PbSe3 (space group P21/m), holes by HSE06 with spin–orbit coupling -> maximum power factor divided by relaxation time at 300 K 24 ×10¹⁰ W/(m K² s), maximum power factor divided by relaxation time at 600 K 54 ×10¹⁰ W/(m K² s), maximum power factor divided by relaxation time at 900 K 77 ×10¹⁰ W/(m K² s)
rhombohedral BeZn3S4 (space group R3m), at 300 K by DFT (r2SCAN) -> κL 18 W/(m·K), isotope-pure lattice thermal conductivity (LTC) 20 W/(m·K), lattice thermal conductivity at a crystallite size of 100 nm 8.2 W/(m·K), phonon thermal diffusivity 9.3 mm²/s, isochoric heat capacity per unit volume 1.97 MJ/(m³ K), heat-capacity-weighted mean anharmonic linewidth relative to frequency (%) 1.2
HfCuGe (space group I4/mmm) by r2SCAN with spin–orbit coupling (remark: The undoped crystal's own electrons and holes change the coefficient by 10 μV/K or more up to 10²¹ per cm³ at 300 K, up to 10²¹ at 600 K and up to 10²¹ at 900 K, and the second set's often at heavier doping and lower temperature too. Those values hang on the overlap, and on giving electrons and holes the same relaxation time. HSE06 gives these bands no gap) -> Seebeck coefficient at zero doping and 300 K with 1/τ(E) ∝ DOS(E) -3 uV/K, Seebeck coefficient at zero doping and 600 K with 1/τ(E) ∝ DOS(E) -8 uV/K, Seebeck coefficient at zero doping and 900 K with 1/τ(E) ∝ DOS(E) -11 uV/K
orthorhombic K2BiF5 (potassium pentafluorobismuthate(III)) (space group Pnma) by DFT (r2SCAN) -> specific heat at constant volume at 298 K 0.481 J/(g K)